Computed values

orthorhombic Hf2 N7 Ti5 (Immm, No. 71) by PET-OMAD-S (machine-learned potential) => bulk modulus B_0 255 GPa
rhombohedral As1 Br1 Mo1 (R3m, No. 160) by r2SCAN+rVV10 => bulk modulus B_0 51 GPa
monoclinic In2 N4 Sc1 Y1 (Cm, No. 8) by SevenNet-0 (machine-learned potential) => bulk modulus B_0 157 GPa
trigonal As3 Bi3 Ga5 In1 (P3m1, No. 156) by PET-OMat-S+D3(BJ) (machine-learned potential) => bulk modulus B_0 49 GPa
Al3AsSb2 (P3m1) by PET-MAD-S 1.6+D3(BJ) (machine-learned potential) => bulk modulus B_0 57 GPa
cubic ordered Cd0.25Zn0.75Se (P-43m, No. 215) by GGA-PBEsol => bulk modulus B_0 61 GPa
zincblende Si0.5Ge0.5 by GFN1-xTB (tight binding) => bulk modulus B_0 76 GPa
HfAg3 (Pm-3m), on the lattice of HfRh3 by r2SCAN+rVV10 => bulk modulus B_0 307 GPa
hexagonal Mg3 Se2 Te1 (P63mc, No. 186) by PET-OMAD-S+D3(BJ) (machine-learned potential) => bulk modulus B_0 45 GPa
tetragonal ordered Sn0.2Si0.8C (I-4m2, No. 119) by GGA-PBE => bulk modulus B_0 192 GPa
In2Ga2SbAs2P (Pmm2) by PET-OMat-S (machine-learned potential) => bulk modulus B_0 51 GPa
hexagonal Ba1 In2 P1 Sb1 (P63mc, No. 186) by MACE-MPA-0 (machine-learned potential) => bulk modulus B_0 37 GPa